{"formula": "Zr2Al", "sg": "I4/mcm", "case": "r2SCAN structure", "xc": "LAK", "Fermi velocity averaged over the Fermi surface [×10⁵ m/s]": 3.90}
{"formula": "Sc_Al–O_N complex at the 180° domain wall lying in the (21-30) plane of wurtzite AlN", "case": "array of kinks spaced 2.5 cells apart on an IDB*, wall moves as the kinks move, defect of charge +1 with its members at (0.333, 0.667, 0) and (0.333, 0.667, -0.5) of the non-polar parent cell, wall area 82 Å²/defect", "xc": "LDA on r2SCAN+rVV10 geometries", "remark": "not checked against measurements; uncorrected for its images' field, which can attract the wall", "defect binding energy at the domain wall, where positive values favour binding [eV]": 0.106, "abs(ΔE) between the two domains [eV]": 0.272}
{"formula": "H2S* on hexagonal La2O3(0001) hydroxylated to 10.0 OH per nm²", "case": "adsorbed as the whole molecule, 0.83 per square nanometre", "xc": "RPA@PBEsol//r2SCAN+rVV10", "remark": "not checked against measurements; one of several forms of this termination; the surface is metastable, as it has a lower form; at best metastable, as a reacted form is lower in r2SCAN+rVV10", "adsorption energy (negative if bound) [eV]": -0.31}
{"formula": "(0001) surface of β-Si3N4 covered by 6.0 NH2 and 6.0 NH per nm²", "case": "reaction N-Hf(NEtMe)3* + NH3 → N-Hf(NH2)(NEtMe)2* + HNEtMe (co-reactant's ligand exchange; following N-H* + Hf(NEtMe)4 → N-Hf(NEtMe)3* + HNEtMe; the grafted Hf is bonded to one NH and one NH2 of the surface), A = 1.50 nm² per surface cell", "xc": "rev-vdW-DF2//r2SCAN+rVV10", "remark": "not checked against measurements", "adsorption energy before reaction (negative if bound) [eV]": -0.64, "energy of reaction between isolated reactants and isolated products [eV]": 0.06, "reaction energy for the lowest-energy site found, between separated reactants and separated products [eV]": -0.13, "energy of reaction from isolated reactants to adsorbed products, before any product desorbs [eV]": 0.05, "energy cost of desorbing the gaseous product from the surface [eV]": 0.00}
{"formula": "near-interface Si dangling bond (back bonds: 2 Si, 1 O) in HfO2 on Si(001)", "case": "0.4 Å into the Si from interface 1, the upper (001) face of Si against HfO2, total charge +1, reaction: Si-H + H on an anion → bare Si + H2", "xc": "HISS", "remark": "one path at one site in one model; a doubtful saddle; no saddle lies above both ends; more than one step, with one saddle converged; the same calculation in HSE06 missed its lab check", "TS energy vs. isolated DB⁰ + H2(g) + h⁺ at the Si VBM [eV]": -0.37}
{"formula": "non-crystalline Ga-Zn oxide of metal composition Ga:Zn = 2:1", "case": "Zn atom (bonded to 4 O; 3.98 Å from the defect) at an O vacancy holding one H (charge -1; as H on metal; the missing O was bonded to 2 Ga and 1 Zn; nearest metals Ga at 1.4 Å, Zn at 1.5 Å, Ga at 2.1 Å, Zn at 3.1 Å and Ga at 3.3 Å)", "xc": "r²SCAN", "remark": "such values missed their lab check; a learned potential made the glass; metals trap two of the electrons, and in HSE06 such forms are almost never as stable as charge +1", "⁶⁷Zn quadrupole coupling C_Q (eQV_zz/h) [MHz]": -19.9, "electric field gradient asymmetry parameter": 0.74}
{"formula": "P21/c monoclinic phase of Hf0.5Zr0.5O2 with Yb dopants at 6.25% of cation sites and charge-neutralizing O vacancies at 1.56% of sites", "case": "zero external stress, random alloy modelled by one Hf15Zr15Yb2O63 SQS", "xc": "DFT-LDA", "remark": "not checked against measurements", "energy difference from the polar Pca2_1 phase, E − E(Pca2_1) [meV per formula unit]": -35.9}
{"formula": "4H-SiC(0001), with one H on each top Si atom", "case": "band of the bend of SiH bonded to three C (24 modes per cell), 1.0 nm² cell", "xc": "r2SCAN+rVV10", "remark": "not checked against measurements", "infrared intensity per cell for polarization perpendicular to the surface [km/mol]": 0.0}